DFT results

At the r2SCAN+rVV10 level, RbAg2Br4 (P42/mmc) shows a L* of 44, an a* coordinate in CIELAB color space of 34, a CIELAB yellow-blue coordinate b* of 30 and a C* (CIELAB color) of 45.
According to r²SCAN, LuGa2 (Imma) has a L* of 78, an a* coordinate in CIELAB color space of -2, a CIELAB yellow-blue coordinate b* of -4 and a C* (CIELAB color) of 5.
At the r²SCAN level, Cu₂AuAsSe₄ (I4̄2m, No. 121) shows a L* of 69, an a* coordinate in CIELAB color space of -7, a CIELAB yellow-blue coordinate b* of 5 and a C* (CIELAB color) of 9.
At the r²SCAN level, NiPdZnAl (P4mm, No. 99) shows a L* of 75, an a* coordinate in CIELAB color space of 4, a CIELAB yellow-blue coordinate b* of 11 and a C* (CIELAB color) of 12.
At the r²SCAN level, YRhGa₄Al (P4/mmm, No. 123) shows a L* of 80, an a* coordinate in CIELAB color space of -3, a CIELAB yellow-blue coordinate b* of 6 and a C* (CIELAB color) of 7.
According to r²SCAN, Nb₂Ru₅ZnB₂ (P4/mbm, No. 127) has a L* of 79, an a* coordinate in CIELAB color space of 0.00, a CIELAB yellow-blue coordinate b* of 0.00 and a C* (CIELAB color) of 0.00.
According to r²SCAN, Ca₂RuPdN (P4/mmm, No. 123) has a L* of 82, an a* coordinate in CIELAB color space of 3, a CIELAB yellow-blue coordinate b* of 14 and a C* (CIELAB color) of 15.
According to r²SCAN, Sr₂Pt₇ (R3̄m, No. 166) has a L* of 83, an a* coordinate in CIELAB color space of 0.00, a CIELAB yellow-blue coordinate b* of 4 and a C* (CIELAB color) of 4.
At the r²SCAN level, BaCaMg₂In₄ (R3̄m, No. 166) shows a L* of 86, an a* coordinate in CIELAB color space of -3, a CIELAB yellow-blue coordinate b* of 3 and a C* (CIELAB color) of 4.
At the r²SCAN level, Sr₂ScS₃ (P3̄m1, No. 164) shows a L* of 30, an a* coordinate in CIELAB color space of 14, a CIELAB yellow-blue coordinate b* of -19 and a C* (CIELAB color) of 23.
At the r²SCAN level, CaCu₂In (Pmma, No. 51) shows a L* of 84, an a* coordinate in CIELAB color space of 0.00, a CIELAB yellow-blue coordinate b* of 8 and a C* (CIELAB color) of 8.
According to r²SCAN, AuSb₂As (Cm, No. 8) has a L* of 90, an a* coordinate in CIELAB color space of -2, a CIELAB yellow-blue coordinate b* of -1 and a C* (CIELAB color) of 2.